Computed values

- MoCu3Te4 (space group P-43m): DFT-LDA volume 23.9 Å3/atom
- triclinic ZnTl3AsSe4 (space group P1): DFT (PBEsol) volume 27.9 Å3/atom
- rhombohedral Ba3PtPd8 (space group R-3m), cell parameters taken from Ca3PtPd8: DFT (PBEsol) electronic density of states near the Fermi level (within about 0.4 eV) 0.572 states/eV per atom, isotropic shear modulus μ (Hill approximation) 52.55 GPa, aggregate Young's modulus Y (VRH) 143.0 GPa, c11 243.4 GPa, c12 144.1 GPa, c13 127.5 GPa
- orthorhombic Sc2TiN3 (space group Cmmm): r²SCAN-L volume 10.7 Å3/atom